crystal, system, theory, remark, "core-level O 1s binding energy (from the Fermi level, calibrated to one measured line) [eV]"
"Mo(110), with half a layer of O in threefold hollows (2×1)", "O atom (in C12H27HfO3; bonded to C and Hf; one of 3 alike) of reacted Hf(OtBu)4 (split into C12H27HfO3 (on O) and C4H9O (on Mo)), coverage 0.55 per nm²", PBEsol ΔSCF on r²SCAN+rVV10 geometries, "its lab check passed, but had no case like this; other products may be lower", 530.96